DFT results

Mo3S3Br (space group R-3) by r2SCAN => magnitude of the S quadrupole coupling constant 6.46 MHz, highest ν_NQR(S) 3.39 MHz, bromine electric field gradient (Vzz) 12.5 ×10²¹ V/m², Br quadrupolar asymmetry parameter ηQ 0.00, magnitude of the Br quadrupole coupling constant 93.1 MHz, highest ν_NQR(Br) 46.5 MHz
Ca3Cu2Sn3 (space group Cmcm) by r2SCAN => average QTAIM atomic volume of Ca 15.1 Å³, average QTAIM atomic volume of Cu 21.2 Å³, average QTAIM atomic volume of Sn 34.9 Å³